DFT results

CrB-type yttrium monosilicide (+0.8% [100] uniaxial strain) was studied in DFT-PBEsol (remark: without LO-TO splitting), where its highest zone-center phonon equals 350 cm⁻¹.
Within DFT-PBEsol, strontium titanate (SrTiO3) in R-3, #148 (+3% equibiaxial strain in (10-10)) is found to have a lowest optical phonon at the zone centre (negative if imaginary) of 120.2 cm⁻¹, a mean electronic relative permittivity of 4.629 and a long-wavelength refractive index (mean over directions) of 2.151. Experiment gives unstrained SrTiO3 (cubic, Pm-3m) a refractive index of 2.38 (at 656.3 nm). Experiment gives unstrained SrTiO3 (perovskite, Pm-3m) an electronic permittivity of 5.2.